DFT results

LiRh<sub>3</sub> (Imm2), single-crystalline, (011) top surface, I ∥ [100], specularity parameter p = 0 at all surfaces / r²SCAN + a Boltzmann size-effect model (remark: not checked against measurements; its bulk resistivity comes from a calculation that missed its lab check) / thin-film resistivity at 295 K (5 nm thick): 9.98 μΩ cm / thin-film resistivity at 295 K (10 nm thick): 8.76 μΩ cm / thin-film resistivity at 295 K (20 nm thick): 8.09 μΩ cm
monoclinic CoGe, (101) single crystal, in-plane transport perpendicular to [010], fully diffuse surface scattering (p = 0) / r²SCAN + a Boltzmann size-effect model (remark: not checked against measurements; its bulk resistivity comes from a calculation that missed its lab check) / thin-film resistivity at 295 K (5 nm thick): 70.2 μΩ cm / thin-film resistivity at 295 K (10 nm thick): 58.4 μΩ cm / thin-film resistivity at 295 K (20 nm thick): 52.6 μΩ cm
CaAu<sub>2</sub> (Imma), single-crystalline, (011) top surface, I ∥ [100], specularity parameter p = 0 at all surfaces / r²SCAN + a Boltzmann size-effect model (remark: not checked against measurements; its bulk resistivity comes from a calculation that missed its lab check) / thin-film resistivity at 295 K (5 nm thick): 18.9 μΩ cm / thin-film resistivity at 295 K (10 nm thick): 14.5 μΩ cm / thin-film resistivity at 295 K (20 nm thick): 12.1 μΩ cm